Calculations on hole self-trapping in hexagonal MoSe6W2 (P-6m2) with r2SCAN+rVV10 (remark: no self-trapped carrier was found) yield a self-trapping energy E_ST of 0.00 eV.
Calculations on hole self-trapping in rhombohedral Al7GaO12 (R-3) with DFT (r2SCAN) yield a self-trapping energy E_ST of 0.85 eV, an energy level above the valence band maximum of 2.40 eV and a lattice distortion energy of 1.55 eV.
With r2SCAN+rVV10, we obtain for a self-localized electron in orthorhombic As3Ga5Se3 (Pmm2) (remark: no self-trapped carrier was found) a self-trapping energy E_ST of 0.00 eV.
Calculations on hole self-trapping in orthorhombic O7STe2 (Pmn21) with r2SCAN+rVV10 (remark: The perfect crystal gains by a distortion that a defect or a carrier set off in another calculation, so it is probably unstable at 0 K, and these numbers are for the undistorted form) yield a self-trapping energy E_ST of 0.44 eV, an energy level above the valence band maximum of 1.60 eV and a lattice distortion energy of 1.16 eV.
With DFT (r2SCAN), we obtain for a self-localized electron in orthorhombic CaNb2O4 (Pbcm) (remark: no self-trapped carrier was found) a self-trapping energy E_ST of 0.00 eV.
With DFT (r2SCAN), we obtain for a self-trapped electron in chalcopyrite ZnSnP2 (I-42d) (remark: no self-trapped carrier was found) a self-trapping energy E_ST of 0.00 eV.
With DFT (r2SCAN), we obtain for a self-localized electron in β-lithium orthotantalate a self-trapping energy E_ST of 1.01 eV, a trap level below the conduction band edge of 2.45 eV and a lattice distortion energy of 1.44 eV.
Calculations on hole self-trapping in Ba5FO12V3 apatite with DFT (r2SCAN) yield a self-trapping energy E_ST of 0.62 eV, an energy level above the valence band maximum of 1.55 eV and a lattice distortion energy of 0.93 eV.
With r2SCAN+rVV10, we obtain for a self-localized electron in monoclinic C17H17O5P (P21) a self-trapping energy E_ST of 0.28 eV, a trap level below the conduction band edge of 0.61 eV, a lattice distortion energy of 0.33 eV and a barrier height for site-to-site hopping of 0.05 eV.
With DFT (r2SCAN), we obtain for a self-localized electron in monoclinic C4N5Rb (P21/c) (remark: the carrier may be free) a self-trapping energy E_ST of 0.40 eV, a trap level below the conduction band edge of 0.99 eV, a lattice distortion energy of 0.59 eV and a barrier height for site-to-site hopping of 0.10 eV.
Calculations on hole self-trapping in tetragonal Cu2MgSiTe4 (I-42m) with r2SCAN+rVV10 (remark: no self-trapped carrier was found) yield a self-trapping energy E_ST of 0.00 eV.
With DFT (r2SCAN), we obtain for a self-localized electron in tetragonal P2S6Zr (P42/m) (remark: no self-trapped carrier was found) a self-trapping energy E_ST of 0.00 eV.
With DFT (r2SCAN), we obtain for hole self-trapping in cubic O8SnSr6 (Fm-3m) a self-trapping energy E_ST of 0.61 eV, an energy level above the valence band maximum of 1.75 eV and a lattice distortion energy of 1.14 eV.
With r2SCAN+rVV10, we obtain for a self-trapped electron in C12H10Dy2O16 (P-1) (remark: the carrier may be free) a self-trapping energy E_ST of 0.97 eV, a trap level below the conduction band edge of 2.10 eV and a lattice distortion energy of 1.13 eV.
Calculations on a self-trapped hole in SrAs2O6 (P-31m) with DFT (r2SCAN) yield a self-trapping energy E_ST of 0.89 eV, an energy level above the valence band maximum of 2.20 eV, a lattice distortion energy of 1.31 eV and a barrier height for site-to-site hopping of 0.22 eV.
Calculations on a self-localized electron in monoclinic GeO5Pb3 (P21) with DFT (r2SCAN) (remark: no self-trapped carrier was found) yield a self-trapping energy E_ST of 0.00 eV.
Calculations on hole self-trapping in tetragonal HgS2Zn (P-4m2) with DFT (r2SCAN) (remark: no self-trapped carrier was found) yield a self-trapping energy E_ST of 0.00 eV.
Calculations on hole self-trapping in orthorhombic MgSb2Sr2 (Cmc21) with r2SCAN+rVV10 (remark: no self-trapped carrier was found) yield a self-trapping energy E_ST of 0.00 eV.
With DFT (r2SCAN), we obtain for a self-localized electron in rhombohedral B2InO6Sc (R-3) a self-trapping energy E_ST of 0.59 eV, a trap level below the conduction band edge of 2.07 eV, a lattice distortion energy of 1.48 eV and a barrier height for site-to-site hopping of 0.42 eV.
With DFT (r2SCAN), we obtain for hole self-trapping in tetragonal N2Sr2Zn (I4/mmm) (remark: no self-trapped carrier was found) a self-trapping energy E_ST of 0.00 eV.
Calculations on a self-trapped hole in SrY2O4 (Cmcm) with DFT (r2SCAN) yield a self-trapping energy E_ST of 0.62 eV, an energy level above the valence band maximum of 1.74 eV, a lattice distortion energy of 1.12 eV and a barrier height for site-to-site hopping of 0.12 eV.
Calculations on hole self-trapping in monoclinic barium orthotitanate with DFT (r2SCAN) yield a self-trapping energy E_ST of 0.72 eV, an energy level above the valence band maximum of 2.04 eV and a lattice distortion energy of 1.32 eV.
Calculations on a self-trapped hole in Sc(TeO3)F (Pnna) with DFT (r2SCAN) yield a self-trapping energy E_ST of 0.59 eV, an energy level above the valence band maximum of 1.81 eV, a lattice distortion energy of 1.22 eV and a barrier height for site-to-site hopping of 0.13 eV.
With DFT (r2SCAN), we obtain for a self-localized electron in boron oxide-II a self-trapping energy E_ST of 2.28 eV, a trap level below the conduction band edge of 6.03 eV and a lattice distortion energy of 3.75 eV.
Calculations on a self-trapped electron in Sr3CaHf4O12 (Pm) with DFT (r2SCAN) (remark: no self-trapped carrier was found) yield a self-trapping energy E_ST of 0.00 eV.
With DFT (r2SCAN), we obtain for hole self-trapping in arsenopyrite iron arsenic sulfide (remark: no self-trapped carrier was found) a self-trapping energy E_ST of 0.00 eV.
With DFT (r2SCAN), we obtain for a self-localized electron in monoclinic Al3GaN4 (Cm) (remark: no self-trapped carrier was found) a self-trapping energy E_ST of 0.00 eV.
With DFT (r2SCAN), we obtain for hole self-trapping in hexagonal Ba3C3IrN3 (P63/m) (remark: no self-trapped carrier was found) a self-trapping energy E_ST of 0.00 eV.
Calculations on hole self-trapping in rhombohedral Ge4Se3Te (R3m) with r2SCAN+rVV10 (remark: no self-trapped carrier was found) yield a self-trapping energy E_ST of 0.00 eV.
Calculations on a self-localized electron in olivine-type Mg2S4Sn with DFT (r2SCAN) yield a self-trapping energy E_ST of 0.33 eV, a trap level below the conduction band edge of 1.14 eV, a lattice distortion energy of 0.81 eV and a barrier height for site-to-site hopping of 0.24 eV.
With r2SCAN+rVV10, we obtain for a self-localized electron in trigonal Mg2Sb2Sr (P-3m1) (remark: no self-trapped carrier was found) a self-trapping energy E_ST of 0.00 eV.
Calculations on hole self-trapping in tetragonal Be2SSe (I-42d) with DFT (r2SCAN) (remark: no self-trapped carrier was found) yield a self-trapping energy E_ST of 0.00 eV.